Task: estimate the r2SCAN+rVV10 result for polar orthorhombic (Pca21) Hf0.5Zr0.5O2 ((101) film at -1% biaxial strain, one quasi-random Hf16Zr16O64 cell, uniform polarization reversal through the tetragonal structure) (remark: not checked against measurements).
Answer: polarization switching barrier 66.9 meV per formula unit, spontaneous polarization P_s (half the switched charge along c) 56.2 μC/cm² and P_s along the film normal 40.8 μC/cm²

Q: What does r2SCAN give for polar orthorhombic (Pca21) Hf0.5Zr0.5O2 with N on 3.12% of the anion sites and compensating vacancies on 1.56% of the O sites ((111) film at +2% biaxial strain, one quasi-random Hf16Zr16O61N2 cell, uniform polarization reversal with oxygen crossing the cation planes, through Pbcm) (remark: not checked against measurements)?
A: The polarization switching barrier is 186.2 meV per formula unit, the energy offset of the reversed-polarization state from the starting state, without dopant migration is 11.8 meV per formula unit and the spontaneous polarization P_s (half the switched charge along c) is 71.9 μC/cm².

Task: estimate the r2SCAN result for polar orthorhombic (Pca2_1) Hf0.5Zr0.5O2, La on 6.25% of cation sites, Gd on 6.25% of cation sites, compensating O vacancies on 3.12% of O sites (stress-free, one quasi-random Hf14Zr14La2Gd2O62 cell, lowest unconstrained path found for polarization reversal in 32 formula units) (remark: not checked against measurements).
Answer: polarization switching barrier 81.8 meV per formula unit

Task: estimate the LDA result for Pca2₁ ZrO2 with 3.12% Al on cation sites and 1.56% Cl on anion sites (stress-free, one quasi-random Zr31AlO63Cl cell, uniform polarization reversal through the tetragonal structure) (remark: not checked against measurements).
Answer: polarization switching barrier 33.2 meV per formula unit, energy offset of the reversed-polarization state from the starting state, without dopant migration 26.5 meV per formula unit and spontaneous polarization P_s (half the switched charge along c) 48.4 μC/cm²